1. AlEt3 adsorbed on Si(100)-(2×1), with one H on each dimer atom, molecularly adsorbed at 0.85 per nm²: HSE06-D3//r²SCAN+rVV10 (remark: not checked against measurements; counts from the monomer, though the vapour can be largely dimers) adsorption energy (negative if bound) -0.84 eV
2. hexafluoroacetylacetone (enol) adsorbed on amorphous SiO2 with 4.1 Si-CH3 per nm², coverage 0.69 per nm², intact: RPBE-D3//r²SCAN+rVV10 (remark: not checked against measurements; one small patch, and a learned potential made the glass; at best metastable, as a reacted form is lower in r2SCAN+rVV10) adsorption energy (negative if bound) -0.33 eV